DFT results

crystal & case & theory & remark & result \\
\hline
HfCl4 adsorbed on bare MgO(100) & coverage 0.71 per nm², intact & RPA+rSE@PBEsol//r2SCAN+rVV10 & not checked against measurements; a bond of the surface opens & energy of adsorption, negative when adsorption is favorable -2.38 eV \\
adsorbed SiCl$_4$ on unpassivated Si(100) with a p(2×2) buckled-dimer reconstruction & adsorbed as the whole molecule, 0.85 per square nanometre & ωB97M-V//r2SCAN+rVV10 & the same calculation in r2SCAN+rVV10 missed its lab check; at best metastable, as a reacted form is lower in r2SCAN+rVV10 & energy of adsorption, negative when adsorption is favorable -0.55 eV \\
SiO/Rh(211) & - & rev-vdW-DF2 & this method missed its lab check & E$_{ad}$ (negative = bound) -3.93 eV; ΔE$_f$ (vs. H$_2$O(g), SiH$_4$(g), H$_2$(g)) -2.63 eV \\
CoCp2 adsorbed on bare Ti(0001) & adsorbed as the whole molecule, 0.84 per square nanometre & r2SCAN+rVV10 & this method missed its lab check; partly dissociated, with a bond stretched by over 18%; may include a change of the slab's magnetic state; the slab's magnetism is unchecked; the slab's magnetism is probably much exaggerated & energy of adsorption, negative when adsorption is favorable -5.12 eV \\
RuF4 adsorbate on Al-terminated RuAl(100) bearing 4.7 I atoms nm⁻² & 1.07 nm² cell & RPBE//rev-vdW-DF2 & the same calculation in rev-vdW-DF2 missed its lab check on clean surfaces & E$_{ad}$ (negative = bound) -5.07 eV; coverage-induced change in adsorption energy from the clean surface (positive if weaker) 2.07 eV \\
dichloro(tetramethylethylenediamine)cobalt adsorbed on hydroxylated α-Al2O3(0001), with 15.3 bridging OH per nm² & coverage 0.73 per nm², intact & HSE06-D3//r2SCAN+rVV10 & not checked against measurements & energy of adsorption, negative when adsorption is favorable -1.25 eV \\
Co(EtCp)2 adsorbed on α-cristobalite SiO2(101) with 4.9 single silanols per nm² & adsorbed as the whole molecule, 0.61 per square nanometre & rev-vdW-DF2//r2SCAN+rVV10 & the same calculation in r2SCAN+rVV10 missed its lab check & energy of adsorption, negative when adsorption is favorable -0.78 eV \\
Si(CH3)3(OC(CH3)(CHC(CH3)(O))) adsorbed on Ir(111) & - & optB88-vdW//rev-vdW-DF2 & the same calculation in rev-vdW-DF2 missed its lab check & E$_{ad}$ (negative = bound) -2.25 eV; formation energy ΔE$_f$ with respect to gaseous CH$_4$, H$_2$O, SiH$_4$ and H$_2$ 3.28 eV \\